Simulation summary

| Formula | Case | Functional | Remark | Minimum interatomic distance to Mo [Å] |
|---|---|---|---|---|
| additional Mo atom in F-doped silica glass (SiOF) with 7% F | charge +1, mean over cells' lowest sites | r2SCAN meta-GGA | this method missed its lab check; the glass is a bond-switching model | 2.26 |